crystal; symmetry; case; theory; remark; result
rock-salt lithium hydride; -; (001) in-plane biaxial strain of +2%, no out-of-plane cell relaxation; rev-vdW-DF2; -; "ΔE vs. the undeformed cell 1.290 meV/atom; half-trace of the in-plane stress tensor (compression negative) 1.713 GPa"
RuNi3Si4; Pm; +0.5% biaxial strain in the (001) plane; CHGNet 0.3.0 (machine-learned potential); -; "ΔE vs. the undeformed cell 0.200 meV/atom; half-trace of the in-plane stress tensor (compression negative) 0.508 GPa"
CoZnOTe; R3m, no. 160; +0.5% (0001) biaxial strain; SevenNet-l3i5 (machine-learned potential); -; "ΔE vs. the undeformed cell 0.314 meV/atom; half-trace of the in-plane stress tensor (compression negative) 0.603 GPa"
NbRuCo; Imma, no. 74; +1% (100) biaxial strain; PET-OMat-S (machine-learned potential); -; "ΔE vs. the undeformed cell 3.013 meV/atom; half-trace of the in-plane stress tensor (compression negative) 3.334 GPa"
TaZn2; P6_3/mmc, no. 194; (0001) in-plane biaxial strain of +2%, no out-of-plane cell relaxation; PBE; -; "ΔE vs. the undeformed cell 11.83 meV/atom; half-trace of the in-plane stress tensor (compression negative) 6.317 GPa"
InGaAlP3; P3m1, no. 156; (0001) in-plane biaxial strain of +3%, no out-of-plane cell relaxation; GFN1-xTB (tight binding); -; "ΔE vs. the undeformed cell 19.85 meV/atom; half-trace of the in-plane stress tensor (compression negative) 4.292 GPa"
wurtzite InN; P63mc; -2.25% biaxial strain in the (10-10) plane; PET-MAD-S 1.6+D3(BJ) (machine-learned potential); -; "ΔE vs. the undeformed cell 10.37 meV/atom; half-trace of the in-plane stress tensor (compression negative) -4.907 GPa"
YSc2InN4; P2/m, no. 10; +4.5% shear deformation between [100] and [010]; PBE; doubtful: it includes the strain energy of another functional's geometry; ΔE vs. the undeformed cell 10.58 meV/atom
PbPt2S2Te; P-4m2, no. 115; +1.6% (100) biaxial strain; PET-OMAD-S (machine-learned potential); -; "ΔE vs. the undeformed cell 3.862 meV/atom; half-trace of the in-plane stress tensor (compression negative) 1.537 GPa"
hexagonal lanthanum chloride; -; -1.6% (0001) biaxial strain; PBE; -; "ΔE vs. the undeformed cell 1.980 meV/atom; half-trace of the in-plane stress tensor (compression negative) -0.637 GPa"
SiC (silicon carbide); I-4m2, no. 119; -2% (001) biaxial strain; PBEsol; doubtful; ΔE vs. the undeformed cell 8.154 meV/atom
Se; P3121; -0.75% biaxial strain in the (0001) plane; PBE+D3(BJ); -; "ΔE vs. the undeformed cell 0.270 meV/atom; half-trace of the in-plane stress tensor (compression negative) -0.237 GPa"
Ge7Si; C2/m, no. 12; -0.5% (001) biaxial strain; PET-OMAD-S (machine-learned potential); -; "ΔE vs. the undeformed cell 0.469 meV/atom; half-trace of the in-plane stress tensor (compression negative) -0.695 GPa"
HfSSe; P3m1, no. 156; +1% (0001) biaxial strain; rev-vdW-DF2; -; "ΔE vs. the undeformed cell 2.285 meV/atom; half-trace of the in-plane stress tensor (compression negative) 1.554 GPa"
Na2CuP; Cmcm, no. 63; uniaxial strain ∥ [100]: -1.2%; PET-MAD-S 1.6 (machine-learned potential); -; "ΔE vs. the undeformed cell 0.568 meV/atom; uniaxial stress (+ tensile, − compressive) -0.817 GPa"
Ba2ZrTiO6; P4/mmm, no. 123; +1.2% (001) biaxial strain; HSE06; doubtful: it includes the strain energy of another functional's geometry; ΔE vs. the undeformed cell 1.769 meV/atom
Fe3PtNi3; R3m, no. 160; +2.4% (0001) biaxial strain; EAM (force field); -; "ΔE vs. the undeformed cell 11.55 meV/atom; half-trace of the in-plane stress tensor (compression negative) 6.151 GPa"
Li8GeO6; R-3, no. 148; +1.6% (0001) biaxial strain; PBEsol; -; "ΔE vs. the undeformed cell 2.437 meV/atom; half-trace of the in-plane stress tensor (compression negative) 3.486 GPa"
ScCuS2; P3m1; -1.6% uniaxial strain along [0001]; PBEsol; -; "ΔE vs. the undeformed cell 1.969 meV/atom; uniaxial stress (+ tensile, − compressive) -2.142 GPa"
cubic cadmium telluride; -; -2% (001) biaxial strain; r²SCAN; -; "ΔE vs. the undeformed cell 3.959 meV/atom; half-trace of the in-plane stress tensor (compression negative) -0.860 GPa"
Mg2SnGeO6; R3, no. 146; (11-20) in-plane biaxial strain of +2%, no out-of-plane cell relaxation; MACE-MPA-0 (machine-learned potential); -; "ΔE vs. the undeformed cell 10.29 meV/atom; half-trace of the in-plane stress tensor (compression negative) 7.345 GPa"
Sn5Se2Te3; R-3m; -2.4% uniaxial strain along [0001]; r²SCAN; -; "ΔE vs. the undeformed cell 2.358 meV/atom; uniaxial stress (+ tensile, − compressive) -1.048 GPa"
Zn2GaAl3O8; Cm, no. 8; +0.8% (100) biaxial strain; SevenNet-0 (machine-learned potential); -; "ΔE vs. the undeformed cell 1.463 meV/atom; half-trace of the in-plane stress tensor (compression negative) 2.727 GPa"
Sr2HfRuO6; I4/m, no. 87; uniaxial strain ∥ [110]: -1.2%; SevenNet-l3i5 (machine-learned potential); -; "ΔE vs. the undeformed cell 1.447 meV/atom; uniaxial stress (+ tensile, − compressive) -2.932 GPa"